Calculated properties

In2TeS4 (I4/m) (300 K) was studied in r²SCAN+rVV10, where its median free path (heat carriers) equals 48 nm, its median speed (heat carriers) equals 1.9 km/s and its median lifetime (heat carriers) equals 23 ps.
Hf3SiO8 (P-43m) (600 K) was studied in r²SCAN, where its median free path (heat carriers) equals 7.1 nm, its median speed (heat carriers) equals 2.9 km/s and its median lifetime (heat carriers) equals 2.5 ps.
NiFe2(PO4)2 (P21/c) (at 600 K) was studied in r²SCAN+U, where its median free path (heat carriers) equals 15 nm, its median speed (heat carriers) equals 3.1 km/s and its median lifetime (heat carriers) equals 4.2 ps.
Within r²SCAN+rVV10, Ni2P2Se3S3 (P1) (600 K) is found to have a median free path (heat carriers) of 39 nm, a median speed (heat carriers) of 3.1 km/s and a median lifetime (heat carriers) of 11 ps.
ZnTaNbO6 (P21212) (at 300 K) was studied in r²SCAN, where its median free path (heat carriers) equals 28 nm, its median speed (heat carriers) equals 2.7 km/s and its median lifetime (heat carriers) equals 7.7 ps.
Sr6N2Te3 (I4/mmm) (600 K) was studied in r²SCAN+rVV10, where its median free path (heat carriers) equals 3.9 nm, its median speed (heat carriers) equals 1.9 km/s and its median lifetime (heat carriers) equals 2.6 ps.
Ba4MnGa2S6F4 (Cmce) (300 K) was studied in r²SCAN, where its median free path (heat carriers) equals 34 nm, its median speed (heat carriers) equals 2.2 km/s and its median lifetime (heat carriers) equals 13 ps.
Within r²SCAN+rVV10, Hg2SnSiAs4 (I-4) (600 K) is found to have a median free path (heat carriers) of 4.4 nm, a median speed (heat carriers) of 1.5 km/s and a median lifetime (heat carriers) of 3.0 ps.
Ba8SrSb6 (R-3) (at 300 K) was studied in r²SCAN+rVV10, where its median free path (heat carriers) equals 33 nm, its median speed (heat carriers) equals 1.7 km/s and its median lifetime (heat carriers) equals 18 ps.
Within r²SCAN, Sr2Al2GeO7 (P21) (600 K) is found to have a median free path (heat carriers) of 23 nm, a median speed (heat carriers) of 3.1 km/s and a median lifetime (heat carriers) of 7.3 ps.
Within r²SCAN, Sm2O2Te (I4/mmm) (600 K) is found to have a median free path (heat carriers) of 3.6 nm, a median speed (heat carriers) of 2.4 km/s and a median lifetime (heat carriers) of 2.0 ps.
Ba2Zr6BCl17 (I4/m) (300 K) was studied in r²SCAN+rVV10, where its median free path (heat carriers) equals 15 nm, its median speed (heat carriers) equals 1.6 km/s and its median lifetime (heat carriers) equals 8.9 ps.
calcium platinum oxide (CaPt3O6) (Cmmm) (300 K) was studied in r²SCAN, where its median free path (heat carriers) equals 170 nm, its median speed (heat carriers) equals 2.9 km/s and its median lifetime (heat carriers) equals 46 ps.
Within r²SCAN+U, perovskite HoVO3 (300 K) is found to have a median free path (heat carriers) of 56 nm, a median speed (heat carriers) of 2.9 km/s and a median lifetime (heat carriers) of 17 ps.
LiSrBO3 (P21/c) (300 K) was studied in r²SCAN, where its median free path (heat carriers) equals 25 nm, its median speed (heat carriers) equals 2.9 km/s and its median lifetime (heat carriers) equals 7.2 ps.
Within r²SCAN, silver copper vanadium selenide (AgCu2VSe4) (P-42m) (300 K) is found to have a median free path (heat carriers) of 100 nm, a median speed (heat carriers) of 1.5 km/s and a median lifetime (heat carriers) of 57 ps.